crystal; symmetry; case; theory; remark; result
TiSi2; No. 63; Rh(i) diffusion, lattice constants a < c < b; optB86b-vdW on r2SCAN geometries; not checked against measurements; "migration barrier (within the (010) plane) 3.02 eV; upper bound on the migration barrier (in all three dimensions) 4.27 eV; solution energy at the highest saddle (against bulk Rh) 3.52 eV"
Ta; No. 229; Ir(i) diffusion; PBEsol on r2SCAN geometries; "not checked against measurements; activation energies built on it missed their lab check"; migration barrier (in all three dimensions) 0.10 eV
TaN; No. 187; Sb(i) diffusion; PBEsol on r2SCAN geometries; not checked against measurements; "migration barrier (within the (001) plane) 4.68 eV; upper bound on the migration barrier (in all three dimensions) 6.11 eV; solution energy at the highest saddle (against bulk Sb) 19.05 eV; energy of the true interstitial above the lowest form, where it takes a host atom's site 2.87 eV; migration barrier as a true interstitial, never resting on a host atom's site 2.39 eV"
Ru2Al3; No. 139; Zn diffusing by the vacancy mechanism, substitutional on the Ru site, paired with V_Ru; r²SCAN; "not checked against measurements; an upper bound; activation energies built on it missed their lab check"; "migration barrier (within the (001) plane) 3.37 eV; upper bound on the migration barrier (in all three dimensions) 6.63 eV; top of the highest hop in which the guest moves (above the lowest guest-vacancy pair) 2.27 eV"
ZrC; Fm-3m; Mo migration by the vacancy mechanism, on Zr's site, paired with a vacancy of Zr; optB86b-vdW on r2SCAN geometries; "not checked against measurements; a lower path may be missing; activation energies built on it missed their lab check"; "migration barrier (in all three dimensions) 5.68 eV; top of the highest hop in which the guest moves (above the lowest guest-vacancy pair) 5.68 eV"
HfC; No. 225; Pd diffusing by the vacancy mechanism, substitutional on the Hf site, paired with V_Hf; optB86b-vdW on r2SCAN geometries; "not checked against measurements; a lower path may be missing; activation energies built on it missed their lab check"; "migration barrier (in all three dimensions) 5.57 eV; top of the highest hop in which the guest moves (above the lowest guest-vacancy pair) 3.79 eV"